{"formula": "otherwise clean Si(001)-2×1", "case": "reaction CH(CH3)2* → H* + C3H6(g) (β-hydride elimination; the group's β H atom goes to a surface Si atom that is two bonds from its site) at the two atoms of one dimer (Si-CH(CH3)2 and Si-H), 2.36 nm² cell", "xc": "rev-vdW-DF2//r2SCAN+rVV10", "remark": "not checked against measurements; a state with two lone dangling bonds may have a lower, spin-polarized form", "activation barrier [eV]": 1.67, "reverse barrier from the adsorbed products [eV]": 0.66, "overall reaction barrier, maximum energy rise from any state to a subsequent state, including product desorption [eV]": 1.89}